Task: estimate the r²SCAN result for CoLa3Si2 in Pnma.
Answer: mean Bader basin volume (La) 25.1 Å³, mean Bader basin volume (Co) 18.3 Å³ and mean Bader basin volume (Si) 29.6 Å³